tetragonal Ba3SiO5 (I4/mcm), for T = 300 K by DFT (r2SCAN) -> heat-capacity-weighted anharmonic linewidth-to-frequency ratio in percent 4.7
RbLu(SO4)2 (P2/c), at 300 K by DFT (r2SCAN) -> heat-capacity-weighted anharmonic linewidth-to-frequency ratio in percent 2.6
rhombohedral Cu3Zn(OH)6Cl2 (R-3m), for T = 300 K by DFT (r2SCAN) -> heat-capacity-weighted anharmonic linewidth-to-frequency ratio in percent 2.2
arupite (Ni3(PO4)2·8H2O), for T = 300 K by r2SCAN+U+rVV10 -> heat-capacity-weighted anharmonic linewidth-to-frequency ratio in percent 2.0